a 4-atom Ta cluster on bare NiAl(110), lowest flat-lying form
functional: r2SCAN+rVV10
shortest Ta-Ta distance within the cluster: 2.54 Å
shortest distance to a surface Ni atom: 2.35 Å
net Bader charge on the cluster: -0.26 e
net Hirshfeld spin moment on the cluster: 0.0 μB
adhesion energy against the free cluster frozen in this shape (positive if bound): 11.82 eV